First-principles data

Q: What does DFT (r2SCAN) give for the hcp Ru(0001) / Mo-terminated A15 Mo3Al(001) junction (bottom-to-top order, 15:4 surface-cell match, maximum strain 1.7%, 14° twist between close-packed rows of successive crystals) (remark: this method missed its lab check; an idealized interface; it has moments that may be an artifact; a lower structure may exist)?
A: The work of adhesion between lower Ru and upper Mo₃Al is 4.82 J/m².

Task: estimate the DFT (PBEsol) result for the bcc Mo(110) / Lu-terminated CrB-type LuSi(010) junction (bottom-to-top order, 9:4 surface-cell match, maximum strain 1.5%, 19° twist between close-packed rows of successive crystals) (remark: the same calculation in r2SCAN missed its lab check; an idealized interface).
Answer: work of adhesion between lower Mo and upper LuSi 2.77 J/m²

Q: What does rev-vdW-DF2 give for the coherent interface of Cu(111) with two sheets of h-BN (matched at 1:1 surface cells, rotated by 0°, BN strained by 0.7% and 0.7%) (remark: the same calculation in r2SCAN missed its lab check; an idealized interface)?
A: The adhesion work is 0.40 J/m².

Q: What does DFT (r2SCAN) give for MnP-type NiSi(010) on both sides of 7 atomic planes of Ta-terminated rock-salt TaN(111) (films in order from the bottom, supercell of 3/10/3 surface cells, strained ≤ 2.3% to match, close-packed rows of each film at 7° then 7° to those of the film below) (remark: this method missed its lab check; an idealized interface; a lower structure may exist)?
A: The work of adhesion between the TaN and the upper NiSi is 4.25 J/m².